Within r2SCAN shifted to the HSE06 gap, Ba3TeO6 (R-3) is found to have a long-wavelength index of refraction of 1.88, an optical dielectric constant of 3.53, a 589 nm refractive index of 1.91, a zero-frequency electronic birefringence Δn(0) of 0.021, a birefringence at 589 nm of 0.023 and a constringence of 44.